monoclinic Sr3In3Ga (C2/m, #12) by DFT (r2SCAN) -> ΔH_f -0.56 eV per atom
triclinic Ag2PbAlF8 (P-1, #2) by DFT (r2SCAN) -> ΔH_f -2.41 eV per atom
Ca3Ni2Pd6Pt (R-3m) by DFT (r2SCAN) -> ΔH_f -0.52 eV per atom
orthorhombic Hf2TiN (Immm, #71) by DFT (r2SCAN) -> ΔH_f -1.02 eV per atom
monoclinic Cr2N (dichromium nitride) (P2/c, #13) by DFT (r2SCAN) -> ΔH_f -0.45 eV per atom; vs experiment: Cr2N (P-31m): formation enthalpy = -114.7 kJ/mol (298 K)
monoclinic Ba3Ni2Zn4 (C2/m, #12) by DFT (r2SCAN) -> ΔH_f -0.10 eV per atom
orthorhombic La5Pd6 (Cmmm, #65) by DFT (r2SCAN) -> ΔH_f -0.84 eV per atom
RbLiPuBr5 (C2/c) by r2SCAN+U -> ΔH_f -1.93 eV per atom
orthorhombic Gd2NF3 (Ibam, #72) by DFT (r2SCAN) -> ΔH_f -3.47 eV per atom
cubic Ag4(SO4)Te (P213, #198) by DFT (r2SCAN) -> ΔH_f -0.75 eV per atom
trigonal LiMn2ZrSe6 (P-3m1, #164) by r2SCAN+rVV10 -> ΔH_f -1.06 eV per atom
rhombohedral Ag6PuF12 (R-3, #148) by DFT (r2SCAN) -> ΔH_f -1.90 eV per atom